Q: What does DFT (r2SCAN) give for In2 Mg1 Rh4 Y1 (space group P4/mmm)?
A: The ⟨V_Bader⟩(Y) is 13.0 Å3, the ⟨V_Bader⟩(Mg) is 5.4 Å3, the ⟨V_Bader⟩(Rh) is 20.7 Å3 and the ⟨V_Bader⟩(In) is 16.4 Å3.

Q: What does DFT (r2SCAN) give for Be2 Ru1 (space group P63/mmc)?
A: The Ru 4d PDOS at E_F (states/eV/Ru atom) is 1.50.

Q: What does DFT (r2SCAN) give for Al3 Au1 Sc3 Sn2 (space group P-62m)?
A: The 5s orbital population per Sn atom (occupied states) is 1.3, the E_F-referenced center of mass of the occupied Sn 5s partial DOS is -8.39 eV, the 5p orbital population per Sn atom (occupied states) is 3.1 and the E_F-referenced center of mass of the occupied Sn 5p partial DOS is -3.28 eV.

Q: What does DFT (r2SCAN) give for Ag1 Sc1 Sn1 Zn1 (space group Pmmm)?
A: The interband part of Im ε(ω) at a photon energy of 3 eV is 12 and the interband part of Im ε(ω) at a photon energy of 5 eV is 8.3.

Q: What does r2SCAN+rVV10 give for Bi1 P1 (space group C2/m)?
A: The 6s orbital population per Bi atom (occupied states) is 1.9, the E_F-referenced center of mass of the occupied Bi 6s partial DOS is -10.93 eV, the 6p orbital population per Bi atom (occupied states) is 3.0, the E_F-referenced center of mass of the occupied Bi 6p partial DOS is -2.96 eV, the 3p orbital population per P atom (occupied states) is 3.4 and the E_F-referenced center of mass of the occupied P 3p partial DOS is -4.47 eV.

Q: What does DFT (r2SCAN) give for Cu3 Ni1 (space group I4/mmm)?
A: The ΔH_f is 0.02 eV atom⁻¹.

Task: estimate the hybrid DFT (HSE06) result for Ce2 Cl5 I1 (space group Pm).
Answer: calculated direct band gap 4.28 eV

Q: What does r2SCAN shifted to the HSE06 gap give for Li3 S6 Tb2 Y1 (space group C2/m)?
A: The refractive index n for 589 nm light polarised normal to (001) is 2.36, the refractive index along the a axis at 589 nm is 2.48 and the refractive index at 589 nm for light polarized along b is 2.48.

Task: estimate the r2SCAN+rVV10 result for Br1 Cl1 In2 (space group Amm2).
Answer: hole effective mass along a 0.18 m0, hole effective mass along the b axis 0.35 m0 and hole effective mass along the c axis 1.6 m0

Task: estimate the hybrid DFT (HSE06) result for O6 U1 V2 (space group P42/mnm).
Answer: calculated bandgap 1.81 eV

Task: estimate the r2SCAN+U+rVV10 result for Br6 Cs2 Mn1 Pb1 (space group P-3m1).
Answer: barycentre of the filled part of the Mn 3d band referenced to the valence band edge E_v -3.20 eV, 4p orbital population per Br atom (occupied states) 5.6 and barycentre of the filled part of the Br 4p band referenced to the valence band edge E_v -1.69 eV

Task: estimate the DFT (r2SCAN) result for Y3CuSe2 (space group C2/m).
Answer: C46 18.3 GPa

Task: estimate the DFT (r2SCAN) result for B12 Ba1 Y1 (space group Fm-3m).
Answer: CIELAB lightness 53, a* value -6, CIE b* -10 and chroma C* 12

Task: estimate the DFT (r2SCAN) result for Nb1 Se4 V2 (space group C2/m) (remark: With all its spins parallel, the crystal lies 76 meV per spin above this order in r2SCAN, which is far more than in the model. So its spins don't follow the model, and none of these values can be relied on).
Answer: mean Nb spin magnetic moment including the spin polarization it induces 1.53 μB and mean V spin magnetic moment including the spin polarization it induces 2.21 μB

Task: estimate the r2SCAN+rVV10 result for At2 Ba2 Hg1 O2 (space group C2/m).
Answer: effective mass of electrons 0.39 m0

Task: estimate the DFT (r2SCAN) result for Zr3Pd2Pt (space group P21/m).
Answer: Fermi-level density of states g(E_F) in the presence of SOC 0.66 per eV per atom